Simulation summary

compound; space group; case; functional; remark; result
the reaction Al(CH3CH(CH2)CH3)3* → Al(CH3CH(CH2)CH3)2* + CH3CH(CH2)CH3* on Al/Ni-terminated NiAl(110) precovered with 1.8 (Cp) per nm²; -; 1.64 nm² cell; harmonic transition-state theory on optB88-vdW//rev-vdW-DF2; "the same calculation in rev-vdW-DF2 missed its lab check on clean surfaces' barriers; an adsorbed state may be short-lived; the saddle has no imaginary mode on a rigid slab; getting through the layer probably has a higher barrier; may be too fast, as any rise to the separated fragments isn't counted"; "log10(k_f/s⁻¹) at 200 °C 9.7; log10(k_f/s⁻¹) at 300 °C 9.9; log10(k_f/s⁻¹) at 400 °C 10.1"
the gas-phase dissociative ionization e⁻ + InBr3(py) → InBr2(py) + Br⁺ + 2 e⁻; -; py: pyridine; B2GP-PLYP-D3(BJ)//ωB97X-D3(BJ); not checked against measurements; thermodynamic threshold (T = 0 K) 15.17 eV
aqueous cleavage of the Si-O bond of Si(OH)2-O in the ring Si(OH)2O(SiH2O)4 (a cluster model of SiO2) by F⁻; -; 3 further explicit waters, etchant at 1 mol/L, associative path; ωB97M-V/C-PCM//B3LYP-D4; this method missed its lab check; "ΔG_RC relative to isolated reactants (T = 25 °C) 3.1 kJ mol⁻¹; Gibbs free energy of the first transition state (Si-F bond formation) relative to the separated reactants at 25 °C 18.6 kJ mol⁻¹; ΔG of the adduct intermediate with respect to the separate reactants at 25 °C 7.6 kJ mol⁻¹; ΔG of TS2 vs. separated reactants (Si–O cleavage, 25 °C) 47.3 kJ mol⁻¹; G(product complex) − G(separated reactants) at 25 °C 22.7 kJ mol⁻¹"
IGZO; P2/m, no. 10; gallium self-interstitial, with its cations ordered, net spin 0 μB at charge +3 and 1 μB at charge +2, in a metastable form at charge +3; HISS; "the same atoms are lower as another defect; one charge is never the lowest (negative U); from an extrapolated curve; such values missed their lab check"; "lattice relaxation energy in charge state +2, starting from the relaxed structure of charge state +3 1.11 eV; Huang-Rhys parameter for charge state +2, from the relaxed geometry of charge state +3 28"
OH-terminated amorphous SiO2 (4.1 OH nm⁻²); -; "reaction [C4H10O3P]* + Ru(dmbd)(CO)3 → [C4H10O3P]Ru(dmbd)(CO)2* + CO (Ru(dmbd)(CO)3 = tricarbonyl(2,3-dimethylbutadiene)ruthenium) at a full inhibitor layer of butylphosphonic acid (bound by BuPO3H2 + OH* → PC4H10O3* + H2O; 3.4 per nm²), less one molecule per cell,, 1.45 nm² cell, gas at 10 Pa"; transition-state theory on r²SCAN+rVV10; "not checked against measurements; a higher saddle may lie on the way; an unconfirmed saddle; one patch of a glass that a learned potential made; the reference layer relaxed to a lower form; the slab has a lower form; with estimated vibrations"; "Arrhenius parameter E_a for the rate constant from the adsorbed state at 250 °C 1.71 eV; log10 of the prefactor of the reaction from the adsorbed state in s⁻¹ at 250 °C 13.7; log10 of the surface reaction rate constant relative to the adsorbed state, k in s⁻¹, T = 250 °C -2.8; log10 of the reverse rate constant in s⁻¹ at 250 °C 11.1; base-10 logarithm of the reactive sticking coefficient, 250 °C -14.5"
N_O + H near the interface of amorphous Al2O3 on amorphous InGaZnO4; -; 2.5 Å into the amorphous InGaZnO4 from interface 1; r2SCAN meta-GGA; "one site in one model; includes a wider rearrangement of the stack; not checked against measurements"; energy gain on capture of a free H atom (positive if bound) without change of the charge state +1 3.66 eV
1.85 at.% N-substituted Ge (Fd-3m, impurity density 8.1×10²⁰ cm⁻³); -; periodic array of neutral dopants, at the undoped r2SCAN lattice, no spin-orbit coupling, conduction band edge taken at L; HSE06 on r²SCAN geometries; "not checked against measurements; the band edge that is followed isn't the host's outermost in this method"; calculated band gap of the pristine host 0.752 eV
Ti(CH3CH(CH2)CH3)Cl3* + H* → TiCl3* + CH3CH(CH3)CH3* on the Al-terminated Al3Ti(110) surface; -; -; r²SCAN+rVV10//rev-vdW-DF2; "this method puts whole depositions too far uphill; may include the slab's own magnetism"; reaction energy E_rxn, non-interacting separate adsorbates -0.38 eV
O vacancy in a stack of amorphous SiO2 sandwiched between Ru(0001) electrodes, with an excess of 1.1 O per nm²; -; 1.8 Å from the electrode's outer plane at interface 2, at a site bonded to 2 Ru + 1 Si, 10.5×10¹³ per cm²; LAK; one site in one model; change in the electrode's Bader electron count caused by the defect 0.51
otherwise H-saturated Ge(001)(2×1); -; "reaction Si2H6(g) → Si2H5* + H* (dissociative adsorption; Si2H5 goes to the Ge atom and H to the Sn atom) at the two atoms of one dimer (bare Ge and bare Sn), 2.56 nm² cell"; r²SCAN+rVV10; -; "interatomic distance of the newly created Si-Ge bond in the reaction product 2.38 Å; interatomic distance of the newly created H-Sn bond in the reaction product 1.72 Å"
clean Si(001)-2×1 having a lone carbon atom in the subsurface position just under the site; -; reaction PH3(g) → PH2* + H* (dissociative adsorption) at the two atoms of one dimer (bare Si and bare Si), 2.36 nm² cell; transition-state theory on HSE06-D3(BJ)//r²SCAN+rVV10; "r2SCAN+rVV10 missed its lab check on barriers; the adsorbed state is at another site"; "log10 of the surface reaction rate constant in s⁻¹, starting from the adsorbed state, at 400 °C 7.1; log10 of the surface reaction rate constant in s⁻¹, starting from the adsorbed state, at 600 °C 8.3; log10 of the surface reaction rate constant in s⁻¹, starting from the adsorbed state, at 800 °C 9.0; log10 of the surface reaction rate constant in s⁻¹, starting from the adsorbed state, at 1000 °C 9.5"
the reaction AlH2* → AlH* + H* on Al/Ir-terminated IrAl(110); -; -; harmonic transition-state theory on rev-vdW-DF2; "this method missed its lab check on barriers; a bond is so stretched that an adsorbate may be little more than its pieces"; "log10(k_f/s⁻¹) at 200 °C 11.9; log10(k_f/s⁻¹) at 300 °C 12.2; log10(k_f/s⁻¹) at 400 °C 12.3"
β-silicon nitride; -; antimony-for-nitrogen substitution, on the N site with 3 Si neighbours at a mean 1.74 Å, net spin 1 μB at charge +1 and 0 μB at charge 0; HISS; "it has rearranged away from the named sites; one charge is never the lowest (negative U); such values missed their lab check"; "lattice relaxation energy in charge state +1, starting from the relaxed structure of charge state 0 1.24 eV; Huang-Rhys parameter for charge state +1, from the relaxed geometry of charge state 0 24; accepting-mode phonon energy ħΩ for charge state +1, along the +1/0 configuration coordinate 46 meV; lattice relaxation energy in charge state 0, starting from the relaxed structure of charge state +1 1.39 eV; Huang-Rhys parameter for charge state 0, from the relaxed geometry of charge state +1 27; accepting-mode phonon energy ħΩ for charge state 0, along the +1/0 configuration coordinate 47 meV"
reactant complex of the gas-phase abstraction Ru(CH2CHCHCH2)(PhEt) + Cl → Ru(cyclo[C(CH2CH2)CHCHCHCHCH])(CH2CHCHCH2) + HCl; -; "doublet; PhEt: ethylbenzene"; ωB97M-V//ωB97X-D3(BJ); not checked against measurements; H_rel (298 K, separated reactants as zero) -171.8 kJ mol⁻¹
adsorption system of HfBr4 on hydroxylated HfO2(-111) (monoclinic phase), 2.3 terminal and 2.3 bridging OH nm^-2; -; coverage 0.76 per nm², intact; HSE06-D3//r²SCAN+rVV10; "not checked against measurements; at best metastable, as a reacted form is lower in r2SCAN+rVV10; a bond of the surface opens"; electronic adsorption energy ΔE_ads, exothermic negative -3.39 eV
CN substituting for Te in freestanding monolayer 2H-MoTe2; -; -; r²SCAN+rVV10; such values missed their lab check; "charge-state transition level (-/2-) referenced to the VBM 1.70 eV; charge-state transition level (-/2-) under the CBM -0.52 eV; Fermi-level position of the -1/-2 charge-state transition, with the vacuum level as zero -3.38 eV"
TiCp adsorbed on Si/Ti-terminated C54-TiSi2(131) (axes a < b < c); -; -; rev-vdW-DF2; -; "net QTAIM charge on the adsorbate 0.60 e; change in work function due to adsorption of one adsorbate per 1.11 nm² -0.36 eV; highest-frequency harmonic mode of the adsorbate 3146 cm^-1"
OH-terminated amorphous Al2O3 (7.2 OH nm⁻²); -; "H2 adsorbed on a full inhibitor layer of acetic acid (bound by AcOH + OH* → C2H3O2* + H2O; 5.4 per nm²), 1.11 nm² cell"; r²SCAN+rVV10; "one patch of a glass that a learned potential made; the reference surface relaxed to a lower form; the slab has a lower form"; "shift in the slab cell's dipole moment caused by adsorption (positive end towards vacuum counted as positive) -0.03 e Å; ZPE correction to E_ads 0.06 eV; ΔS_ads (harmonic, 250 °C, 1 bar) -78 J/(mol K)"
bare Cu(111) slab; -; inhibitor layer of hexamethyldisilazane (bound by SiMe3(NHSiMe3) → Si2C6H18N* + ½ H2), 1.48 nm² cell; RPBE//r²SCAN+rVV10; "r2SCAN+rVV10 missed its lab check on layers' densities and losses; the full layer is unfavourable at 200 °C and 100 Pa; this layer may not form"; "reaction energy per additional molecule on increasing the coverage from 2 to 2.7 nm⁻² 1.54 eV; reaction energy per additional molecule on increasing the coverage from 2.7 to 3.4 nm⁻² 6.80 eV"
MoF5 on Si-terminated tetragonal MoSi2(112) with 9.7 preadsorbed F atoms per nm²; -; 1.24 nm² cell; rev-vdW-DF2; "the surface itself rearranges; the layer rearranges into a higher form than its reference, and a lower one may exist; an adsorbed state may be short-lived; it may split as it lands; may include a further rebuilding of the surface"; "shortest bond between an Mo atom of the adsorbate and an Mo atom of the surface 2.58 Å; nearest surface Si distance from adsorbate Mo 2.79 Å; nearest surface Si distance from adsorbate F 1.72 Å; maximum Mo–F bond distance in the adsorbate 2.19 Å"
lithium fluoride; Fm-3m, no. 225; cleavage along the (110) plane, cut between atomic planes 1.41 Å apart, with Li and F outermost on both sides; r2SCAN meta-GGA; -; "rigid decohesion energy at an opening of 0.15 Å 0.071 J/m^2; rigid decohesion energy at an opening of 0.3 Å 0.240 J/m^2; rigid decohesion energy at an opening of 0.45 Å 0.453 J/m^2; rigid decohesion energy at an opening of 0.56 Å 0.619 J/m^2; rigid decohesion energy at an opening of 0.6 Å 0.680 J/m^2; rigid decohesion energy at an opening of 0.8 Å 0.967 J/m^2"
bare TiN(100) surface; -; "reaction [C4H4N]* + Ru(tmm)(CO)3 → [C4H4N]Ru(tmm)(CO)2* + CO (Ru(tmm)(CO)3 = tricarbonyl(trimethylenemethane)ruthenium) at a full inhibitor layer of pyrrole (bound by pyrrole → C4H4N* + ½ H2; 3.9 per nm²), less one molecule per cell,, 1.78 nm² cell, gas at 10 Pa"; transition-state theory on rev-vdW-DF2//r²SCAN+rVV10; "not checked against measurements; an unconfirmed saddle; with estimated vibrations"; "log10 of the net turnover frequency in s⁻¹ at 150 °C, neglecting competing reactions -10.8; log10 of the net turnover frequency in s⁻¹ at 250 °C, neglecting competing reactions -8.8; log10 of the net turnover frequency in s⁻¹ at 350 °C, neglecting competing reactions -7.5"
slab model of the monoclinic ZrO2 (010) surface (P21/c, free-standing, 4 cation layers); -; bare; HSE06 on r²SCAN+rVV10 geometries; "not checked against measurements; the film left that phase as it relaxed, and what it became depends on the search"; "surface excess energy per unit area relative to the parent crystal, averaged over both sides 1.093 J/m^2; E_rel (reference: bulk monoclinic P21/c) 456.9 meV per cation; magnitude of the vacuum potential step across the slab 0.00 eV"
O vacancy decorated with 2 H atoms near the amorphous Al2O3/amorphous InGa3Zn2O8 interface; -; 0.3 Å into the amorphous InGa3Zn2O8 from interface 1; r2SCAN meta-GGA; "one site in one model; shallow levels aren't counted; the passivant doesn't stay bonded at the defect; a nearby site is lower; a lower state of another sort isn't counted; includes a wider rearrangement of the stack; its depth differs with its charge"; "stable charge state at the a-InGa3Zn2O8 VBM 4 e; equilibrium charge state at E_F = E_C in a-InGa3Zn2O8 2 e"